r²SCAN run on MgPdPtZn (space group I-4m2) finished: shear modulus = 60.6 GPa, Young's modulus = 160 GPa, Poisson ratio = 0.32, density = 11.1 g/cm³, hydrostatic bulk modulus = 147 GPa, universal anisotropy index = 1.1
r2SCAN+U run on Sr6MnIn(BO3)6 (space group P-1) finished: magnetisation = 0.12 T
r2SCAN+rVV10 run on Y2TeSe2 (space group Immm) finished: gap slope with pressure = -108 meV/GPa, computed gap slope with log volume = 4.40 eV, computed least direct gap slope with log volume = 2.24 eV, hydrostatic bulk modulus = 40.8 GPa
r²SCAN run on TiMnPd6 (space group P4/mmm) finished: log moment slope with log volume = 0.20, hydrostatic bulk modulus = 175 GPa